An ordered monolayer of the thiol C11H24S (R-SH → RS* + H*, R = undecyl, H* on a surface anion) on bare rutile SnO2(110) (4.66 molecules per nm², 2 per cell) was studied in rev-vdW-DF2 (remark: this kind of calculation missed its lab check; sensitive to the slab's thickness), where its monolayer thickness (from the uncoated surface's top atom to the molecules', not counting H) equals 12.5 Å.